- TaSi2 in P6222, C trapped at a vacancy of Ta, C next to 4 Si: r²SCAN vibrational energy ħω of C in the fixed host (lowest of three modes) 55 meV, vibrational energy ħω of C in the fixed host (middle of three modes) 77 meV, vibrational energy ħω of C in the fixed host (highest of three modes) 80 meV
- amorphous InGaZnO4 slab bearing 6.9 OH per square nanometer of surface, band of the bend of OH bonded to Ga and In (mixed with the bend of OH bonded to two Zn; the 3rd highest in wavenumber of 4 such; one mode per cell) at the reacting site before the step O-H* + WF6 → O-WF5* + HF, in-plane cell area of 1.2 nm²: PBEsol (remark: not checked against measurements; one small patch, and a learned potential made the glass) infrared intensity (per cell, field normal to the surface) 0.7 km/mol
- bare tetragonal SrTiO3(001), SrO-ended, etch step SOCl2(g) → Cl (on 4 Sr) + SOCl (on 1 O and 3 Sr), with the surface's Ti-O, Sr-O, Sr-O and Sr-O parted (SOCl2 breaking its S-Cl bond), 1.21 nm² cell: r2SCAN+rVV10 zero-point correction to the reaction energy (from the separated reactants to the product) 0.05 eV
- the gas-phase dissociation MnCp(CO)2(CNMe) → MnCp(CO)2 + CNMe, CNMe: methyl isocyanide: r2SCAN-D4//ωB97X-D3(BJ) (remark: not checked against measurements; the double hybrid and the other functionals disagree; a ground state's spin is unsure) bond dissociation energy at 0 K 2.34 eV
- bare GaP(110), etch step *Ga + *PH2 + HBr(g) → *Ga-Br + PH3(g) (HBr turning PH2 into PH3; once the site has reacted with 2 HBr), 1.25 nm² cell: r2SCAN+rVV10 (remark: the saddle covers only a later part of the step) zero-point correction to the activation barrier (from the adsorbed state) -0.07 eV, zero-point correction to the transition-state energy (relative to the separated reactants) -0.04 eV
- Zn/Zr co-substituted AlN in the layered hexagonal phase, kept flat, with cation-site fractions of 8.33% and 8.33%, respectively, lattice-matched in plane to wurtzite (0001), biaxially strained by +2%, one SQS supercell (Al40Zn4Zr4N48): r2SCAN+rVV10 (remark: not checked against measurements) lattice constant a 3.228 Å, lattice constant c 4.431 Å
- adsorbate-free α-quartz SiO2(0001) terminated by siloxane bridges, etch step (*O)SiF3 + H2O(g) → *OH + SiF3(OH)(g) (H2O breaking the last Si-O back bond; once the site has reacted with 3 HF), simulation cell of 1.44 nm²: HSE06-D3(BJ)//r2SCAN+rVV10 (remark: one edge is a state of the slab's back) lowest unoccupied level of the slab (after the step, with any gaseous product gone, relative to vacuum) -1.90 eV
- Sc-doped wurtzite ZnO with Sc on 12.5% of cation sites and charge-compensating vacancies on 6.25% of cation sites, zero external stress, single Zn39Sc6O48 SQS cell, concerted ferroelectric switching via layered hexagonal geometry: HSE06 on r2SCAN+rVV10 geometries (remark: not checked against measurements) switching barrier 59.4 meV per formula unit
- ditantalum carbide in P-3m1, trigonal, F bound to the C vacancy: PBEsol on rescaled r2SCAN geometries (remark: not checked against measurements) log10 of the vacancies per host atom needed to trap half of the F (100 °C) -17.1, log10 of the vacancies per host atom needed to trap half of the F (400 °C) -10.0, log10 of the vacancies per host atom needed to trap half of the F (800 °C) -6.7
- amorphous oxide of In and Ga in the atomic ratio 2:1, H atom (neighbours Ga at 1.73 Å (which has 4 O), In at 1.82 Å (4 O); nearest O at 2.34 and 2.49 Å) at an O vacancy with one H 4.3 Å away (charge -1; as H on metal; the missing O was bonded to 2 In and 1 Ga; the metals nearest to the vacant site are In at 1.8 Å, In at 2.0 Å, In at 2.2 Å, In at 2.3 Å and In at 3.8 Å): r²SCAN (remark: such values missed their lab check, which had only other elements; a learned potential made the glass; it may ionize in a larger cell; metals trap two of the electrons, and in HSE06 such forms are almost never as stable as charge +1) quadrupole coupling C_Q of ²H 0.095 MHz, field-gradient asymmetry η 0.07
- amorphous phase of In-Ga-Zn-O with 1:4:1 cation stoichiometry, Ga atom (with a share of the trapped electrons; neighbours O at 1.86, 1.90 and 1.98 Å; nearest metal Ga at 2.37 Å; 1.72 Å from the defect) at an O vacancy holding one H (charge -1; as H on metal; the missing O was bonded to 3 Ga; nearest metals Ga at 1.7 Å, Ga at 1.7 Å, Ga at 1.7 Å, Ga at 3.5 Å and Ga at 3.7 Å): r²SCAN (remark: not checked against measurements; a learned potential made the glass; metals trap two of the electrons, and in HSE06 such forms are almost never as stable as charge +1; without the cell's charged background, about 0.2 eV higher per unit of positive charge; with the core hole its sign may differ) initial-state Ga 1s binding-energy shift (relative to its element's mean in the defect-free film) -0.39 eV, initial-state Ga 1s binding-energy shift (relative to the same atom without the defect) -0.16 eV
- Mo(C5H7O2)3 adsorbed on Al-modified Mo(110) (14.3 Al adatoms per nm²), 1.75 nm² cell, acac: acetylacetonate: optB88-vdW//rev-vdW-DF2 (remark: the same calculation in rev-vdW-DF2 missed its lab check on clean surfaces) adsorption energy (negative if bound) -0.88 eV
- aqueous cleavage of the Ge-Si bond of Ge(OH)2-Si on an edge of a ten-atom cage cut from silicon and capped with H, as on a (100) face, with Si elsewhere (a cluster model of SiGe) by HF, 1 M etchant, 3 more waters treated explicitly, associative channel: ωB97M-V/SMD//B3LYP-D4 (remark: this method missed its lab check; the change with temperature is unreliable; ωB97M-V's barriers for Ge and SiGe are far above those from measured etch rates) Gibbs energy barrier at 80 °C (largest rise from the reactants or any minimum reached first) 138.8 kJ/mol, log10 of the Eyring rate per bond in s⁻¹ (80 °C, 1 mol/L of etchant) -7.7
- 2H-aluminium nitride, Co(Al), charge 0, spin 2, about Cs symmetry, nucleus: N with 3 Al at 1.88 to 1.91 Å and 1 Co at 1.93 Å, 1.93 Å from the atom with the most spin, mean of 3 alike: r2SCAN on HSE06 geometries quadrupole coupling eQVzz/h of ¹⁴N 0.70 MHz, net spin on the atom (in its Voronoi cell) 0.219 electrons
- In2O3 in the amorphous phase, O atom (bonded to 4 In; 2.85 Å from the defect) at an O vacancy holding one H (charge +1; as H on metal; the missing O was bonded to 4 In; nearest metals In at 2.0 Å, In at 2.4 Å, In at 2.5 Å, In at 2.6 Å and In at 3.4 Å): LAK on r2SCAN geometries (remark: such values missed their lab check; a learned potential made the glass) quadrupole coupling C_Q of ¹⁷O -1.47 MHz
- diamond-cubic germanium, nearest-neighbor Va(Ge)–S(Ge) pair, at the measured lattice, charge +1, spin 1/2, about Cs symmetry, nucleus: S with 3 Ge at 2.41 Å, part of the defect, 3.95 Å from the atom with the most spin: HSE06 (remark: probably depends on the cell's size; sensitive to the k-mesh; the isotropic part lacks core polarization) principal ³³S hyperfine value (smallest in size) -0.71 MHz, principal ³³S hyperfine value (middle in size) -0.98 MHz, principal ³³S hyperfine value (largest in size) -1.21 MHz
- CaMgSi2O6 glass, reaction Ca-O + NH3 → Ca-NH2 + H-O of one molecule with one Ca-O bond, at a representative 2.41 Å Ca–O bond, with the attacked Ca coordinated by 7 O, and the leaving O by 1 Si and 3 Ca at 98°, 101° and 161° to that bond: PBE0-D3(BJ) on r2SCAN+rVV10 geometries (remark: barely checked against measurements; a learned potential made the glass; other bonds change too; probably about 0.2 eV too low, to judge by coupled cluster on molecules; the search is unsure in glasses with a metal; the attacked bond doesn't fully break) activation barrier (from the molecule's lowest state beside the bond) 1.48 eV
- diamond(001)-2×1, otherwise covered with H, reaction NH2* → NH* + H* (decomposition of an adsorbed fragment; the group's H moves to a surface C atom that is bonded to its site) at the two atoms of one dimer (C-NH2 and bare C), A = 1.01 nm² per surface cell: ωB97M-V//r2SCAN+rVV10 (remark: r2SCAN+rVV10 missed its lab check on barriers) activation barrier (from the start of the path) 1.67 eV, reverse barrier 1.94 eV
- first transition state in the aqueous cleavage of the In-As bond of In(OH)2(H2O)-AsH2 (a cluster model of InAs) by acetic acid, 3 further explicit waters, etchant at 1 mol/L, a path on which the metal first binds the new group; at this point: In-O forms: B3LYP-D4/C-PCM magnitude of the imaginary frequency 72 cm-1
- Si2N2O in Cmc21, P on Si's site next to P on Si's site, charge +1, spin 1/2, about C1 symmetry, nucleus: Si with 1 O at 1.61 Å and 3 N at 1.71 to 1.75 Å, 3.01 Å from the atom with the most spin: DD-PBE0 on HSE06 geometries (remark: this charge is never the stable one; the isotropic part lacks core polarization) isotropic ²⁹Si hyperfine coupling a -16.1 MHz, axial ²⁹Si hyperfine coupling b (A∥ = a + 2b) -1.63 MHz
- oxidation of the Si-H bond of Si(SiH3)2F-H by H2O2 in F⁻-containing aqueous solution, Si(SiH3)2F-H modelling Si, 3 additional explicit water molecules, 1 M preassociated etchant, stepwise oxidation: PBE0-D3(BJ)/SMD//B3LYP-D4 (remark: this method missed its lab check; the change with temperature is unreliable) log10 of the Eyring rate per bond in s⁻¹ (80 °C, 1 mol/L of preassociated etchant) 2.2
- (0001) face of beta-Si3N4 carrying 6.0 NH2 sites and 6.0 NH sites per nm², band of the rock of CH3 bonded to N (mixed with the antisymmetric N-C stretch of CH3 bonded to N; the 2nd highest in wavenumber of 3 such; 2 modes per cell) at the reacting site after the step N-H* + HfCp(NMe2)3 → N-Hf(C5H5)(NMe2)2* + HNMe2, in-plane cell area of 1.5 nm²: r2SCAN+rVV10 (remark: such values missed their lab check in r2SCAN+rVV10; the product may have lower forms) harmonic wavenumber of the band's lowest mode 1150 cm-1, harmonic wavenumber of the band's highest mode 1157 cm-1
- amorphous oxide of In and Ga in the atomic ratio 1:2, O atom (bonded to 1 In and 2 Ga; 3.50 Å from the defect) at interstitial H (charge +1; as a hydroxyl; nearest metals Ga at 2.5 Å, In at 2.9 Å, In at 2.9 Å, Ga at 3.0 Å and Ga at 3.2 Å): LAK on r2SCAN geometries (remark: such values missed their lab check; a learned potential made the glass; the structure isn't a minimum in HSE06) quadrupole coupling C_Q of ¹⁷O 4.52 MHz
- aqueous conversion of [Cu(C4H4O5)(H2O)3]⁻ (roughly seesaw, singlet, ligand bound by 1 carboxyl O, protonated at alcohol O) to [Cu(C4H4O5)(H2O)2]⁻ (T-shaped, singlet, ligand bound by 1 carboxyl O, protonated at alcohol O), balanced by liquid water; ligand, in any protonation state: L-malate: ωB97M-V/SMD//B3LYP-D4 with no outer waters (remark: not checked against measurements) standard Gibbs energy change at 25 °C 6.2 kJ/mol
- amorphous oxide of In and Zn in the atomic ratio 1:2, metal with a share of the trapped electrons at an O vacancy holding one H (charge -1; with two electrons trapped on metals): LAK ΔSCF on r2SCAN geometries (remark: not checked against measurements; a learned potential made the glass; without the cell's charged background, about 0.2 eV higher per unit of positive charge; most sites may ionize in a larger cell; some sites include a lasting rearrangement of the glass; most sites are probably less stable than at charge +1) core-level In 3d binding-energy shift (relative to its element's mean in the defect-free film, mean over 21 sites where that is In) -0.48 eV, core-level In 3d binding-energy shift (relative to its element's mean in the defect-free film, lowest of 21 sites where that is In) -0.82 eV, core-level In 3d binding-energy shift (relative to its element's mean in the defect-free film, highest of 21 sites where that is In) 0.01 eV, core-level In 3d binding-energy shift (relative to its element's mean in the defect-free film, mean over the 6 sites where it's bonded to 3 O) -0.46 eV, core-level In 3d binding-energy shift (relative to its element's mean in the defect-free film, mean over the 10 sites where it's bonded to 4 O) -0.53 eV, core-level Zn 2p binding-energy shift (relative to its element's mean in the defect-free film, mean over 19 sites where that is Zn) -0.05 eV
- amorphous phase of In-Ga-Zn-O with 1:3:6 cation stoichiometry, O atom (bonded to 1 In, 2 Ga and 1 Zn; 2.99 Å from the defect) at an O vacancy with one H 2.9 Å away (charge -1; as H on metal; the missing O was bonded to 1 Ga and 2 Zn; the metals nearest to the vacant site are Ga at 1.5 Å, Zn at 1.7 Å, Zn at 1.8 Å, Zn at 2.7 Å and Ga at 3.3 Å): r²SCAN (remark: such values missed their lab check; a learned potential made the glass; metals trap two of the electrons, and in HSE06 such forms are almost never as stable as charge +1) quadrupole coupling C_Q of ¹⁷O 3.71 MHz, field-gradient asymmetry η 0.66
- monoclinic hafnium dioxide in P2_1/c, monoclinic, nearest-neighbor Sn(Hf)–Si(Hf) pair, charge -1, spin 1/2, about C1 symmetry, nucleus: O with 3 Hf at 2.16 to 2.21 Å, 1 Sn at 2.28 Å and 1 O at 2.48 Å, 2.28 Å from the atom with the most spin: r2SCAN on HSE06 geometries (remark: this charge is never the stable one) quadrupole coupling eQVzz/h of ¹⁷O -1.30 MHz, net spin on the atom (in its Voronoi cell) 0.121 electrons
- beta-gallia, nearest-neighbor Zr(Ga)–Fe(Ga) pair, charge +1, spin 5/2, on the Ga site with 6 O at a mean 2.00 Å and the Ga site with 6 O at a mean 2.00 Å, about C1 symmetry, nucleus: Ga with 4 O at 1.83 to 1.86 Å, 3.29 Å from the atom with the most spin: HSE06 quadrupole coupling eQVzz/h of ⁶⁹Ga 13.6 MHz, field-gradient asymmetry η 0.65, net spin on the atom (in its Voronoi cell) 0.006 electrons, net s spin on the atom (in its PAW sphere) 0.002 electrons, net p spin on the atom (in its PAW sphere) 0.003 electrons, net d spin on the atom (in its PAW sphere) 0.003 electrons
- silicon carbodiimide nitride in Aea2, orthorhombic, Pt(C): r²SCAN Bader charge of the Pt atom (defect charge 0) 0.86 e, Bader charge of the Pt atom (defect charge -1) 0.59 e, Bader charge of the Pt atom (defect charge -2) 0.39 e, Bader charge of the Pt atom (defect charge -3) 0.13 e, Bader charge of the Pt atom (defect charge -4) 0.21 e
- splitting of surface-bound AlH(CH3)2 into surface-bound Al(CH3)2 and H on the Al/Co-terminated (110) face of CoAl already carrying 6.6 adsorbed chlorine atoms per square nanometer, in-plane cell area 0.91 nm²: r2SCAN+rVV10//rev-vdW-DF2 (remark: the same calculation in rev-vdW-DF2 missed its lab check on clean surfaces' barriers; the slab's lower magnetic state isn't used) activation barrier from the adsorbed reactant 0.22 eV, reverse activation barrier from the separately adsorbed products 0.56 eV, energy of the transition state relative to the gas-phase reactant -2.04 eV
- nickel monosilicide in Pnma, orthorhombic, MnP-type, b < a < c, uniaxial strain perpendicular to (010), transverse lattice vectors fixed: r²SCAN (remark: past the first instability in r2SCAN) distance between the Si-Si neighbours that the load stretches most (at 33% tensile strain) 3.457 Å, distance between the Si-Si neighbours that the load stretches most (at 33.8% tensile strain) 3.435 Å, distance between the Si-Si neighbours that the load stretches most (at 34.5% tensile strain) 3.419 Å, distance between the Si-Si neighbours that the load stretches most (at 36% tensile strain) 3.353 Å, distance between the Si-Si neighbours that the load stretches most (at 36.8% tensile strain) 3.336 Å, distance between the Si-Si neighbours that the load stretches most (at 37.1% tensile strain) 3.324 Å
- 4H-carborundum, nearest-neighbor F(i)–Be(Si) pair, 4H polytype, charge -1, on the Si site with 4 C at 1.89 to 1.90 Å, atom: F with 1 C at 1.46 Å and 1 Be at 1.54 Å, part of the defect: r²SCAN Bader charge of F (ground state) -0.78 e